Calculated properties

| crystal | case | theory | remark | result |
|---|---|---|---|---|
| amorphous In-Zn-O with In:Zn = 1:5 | O atom (neighbours Zn at 1.90 Å (which has 4 O), Zn at 1.96 Å (4 O), Zn at 1.98 Å (3 O), Zn at 2.01 Å (4 O); H at 2.27 Å; 2.27 Å from the defect) at interstitial H (charge -1; as H on metal; nearest metals Zn at 1.6 Å, Zn at 1.7 Å, Zn at 2.4 Å, Zn at 2.5 Å and In at 3.1 Å) | r2SCAN | such values missed their lab check; a learned potential made the glass; usually not the lowest form at this charge | ¹⁷O NMR quadrupolar coupling parameter C_Q 1.42 MHz; electric field gradient asymmetry parameter 0.67 |
| Si(100) 2×1 with both atoms of every dimer bearing one I | etch step (*Si)2(*SiI)SiI → the surface without it + SiI2(g) (SiI2 leaving, with its neighbour's I), 1.18 nm² slab cell | HSE06-D3(BJ)//r2SCAN+rVV10 | not checked against measurements; for the first to leave a perfect terrace; includes the strain of a crowded layer; the product is barely a minimum | ΔE to the adsorbed final state, prior to desorption 4.56 eV |